tetranickel nitride (Ni4N) (Pm-3m, cubic), +1% equibiaxial strain in (110) | LDA | magnetization M 0.22 μB/atom